When a single silicon vacancy near the boundary between SiO2 and (001) Si0.75Ge0.25 epitaxially strained to Si (7.8 Å from interface 1 on the Si0.75Ge0.25 side, at a site with 1 Ge and 3 Si nearest neighbours) is calculated with r²SCAN (remark: one site in one model; one charge is only metastable; the same calculation in HSE06 missed its lab check), the +2/+1 trap level above the Si0.75Ge0.25 valence band edge is -0.51 eV and the +1/0 trap level above the Si0.75Ge0.25 valence band edge is -0.28 eV.